| crystal | system | method | remark | ⁶⁹Ga A-tensor eigenvalue of least magnitude [MHz] | ⁶⁹Ga principal hyperfine coupling constant (second largest in magnitude) [MHz] | principal value of A(⁶⁹Ga) with the greatest magnitude [MHz] |
|---|---|---|---|---|---|---|
| wurtzite GaN | Cu-for-Ga substitution, charge +1, spin 3/2, about C3v symmetry, nucleus: Ga with 4 N at 1.93 to 1.97 Å, 3.2 Å from the atom with the most spin, mean of 9 alike | HSE | the isotropic part lacks core polarization | -20.3 | -23.5 | -24.4 |